{"formula": "CaYbAsBr", "sg": "R3m, no. 160", "xc": "r2SCAN+rVV10", "centre of gravity of the occupied As 4p states with respect to the Fermi energy [eV]": -2.63, "4p orbital population per Br atom (occupied states)": 5.5, "centre of gravity of the occupied Br 4p states with respect to the Fermi energy [eV]": -6.36}